Computed values

strontium dioxide (No. 139), compare: structure | BEEF-vdW against the same structure relaxed again | BEEF-vdW energy relative to the lower-energy structure reported in its trial 35 meV atom⁻¹
Heusler Pd2ZrAl, compare: structure | BEEF-vdW against the same structure relaxed again | BEEF-vdW energy relative to the lower-energy structure reported in its trial -16 meV atom⁻¹